Within HSE06@PBE, Al on the Sn site (Al_Sn) in Hf1 S2 Se2 Sn1 [C2, no. 5] (1 in 5) is found to have a calculated gap between filled and empty levels of 1.301 eV, a net spin moment of the cell of 1 μB and a largest spin moment on one atom of 0.189 μB.